Simulation summary

When Bi4Ge3O12(100) on a Cu2ZnSnS4(001) substrate, lattice match 2 is calculated with r2SCAN+rVV10, the work of separation is 1.03 J/m², the shortest distance across is 1.93 Å and the interface dipole is 0.270 eV.
When NaI(110) with a Mg2Si(110) overlayer is calculated with r2SCAN+rVV10 with HSE06 band edges, the valence offset (film less substrate) is 3.24 eV and the conduction offset (film less substrate) is -0.695 eV.
When the junction between KTaO3 and SrSn0.75Ti0.25O3 on KTaO3(001) is calculated with a dielectric-dependent hybrid + SOC (remark: this method failed a lab check: barrier for electrons), the electron barrier from the first layer into the second is 1.31 eV.
We ran r2SCAN+rVV10 with HSE06 band edges on BaSnO3(110) with a Cu2O(110) overlayer and found that its valence offset (film less substrate) is 2.19 eV and its conduction offset (film less substrate) is 1.55 eV.
When SrTiO3(110) with a HgCdTe2(100) [zincblende (110)] overlayer is calculated with r2SCAN+rVV10 with HSE06 band edges, the valence offset (film less substrate) is 2.41 eV and the conduction offset (film less substrate) is -0.495 eV.
We ran DFT-r2SCAN on Fe3Co2In3 (space group R3m) and found that its computed band gap is 0.00 eV.
When SrTiO3(100) with an orthorhombic BaTiO3(010) overlayer, lattice match 3 is calculated with r2SCAN+rVV10 with HSE06 band edges, the valence offset (film less substrate) is -0.381 eV and the conduction offset (film less substrate) is -0.201 eV. Experiment gives the interface of SrTiO3 with BaTiO3 a valence band offset of 0 eV (in size).
When Pnma YF3(101) on R-3m RbErO2(10-14) is calculated with r2SCAN+rVV10 with HSE06 band edges (remark: 4f levels left out), the valence offset (film less substrate) is -4.25 eV and the conduction offset (film less substrate) is 0.977 eV.
When P3121 AlPO4(0001) on R-3 CaPtF6(01-12) is calculated with r2SCAN+rVV10, the work of separation is 1.27 J/m², the shortest distance across is 1.67 Å and the interface dipole is 1.82 eV.
We ran r2SCAN+rVV10 with HSE06 band edges on an YNi2(110)/cubic CdS(110) stack (remark: this method failed a lab check: a barrier's change between two metals on one substrate) and found that its electron barrier is -0.0558 eV and its hole barrier is 2.17 eV.
We ran r2SCAN+rVV10 on TaC(100) on a Rb2O(111) substrate, lattice match 3 and found that its shortest distance across is 3.29 Å and its interface dipole is 2.04 eV.
We ran r2SCAN+rVV10 with HSE06 band edges on AlGaN2(100) [wurtzite (11-20)] with a Cu3VS4(100) overlayer and found that its valence offset (film less substrate) is 0.0521 eV and its conduction offset (film less substrate) is -2.33 eV.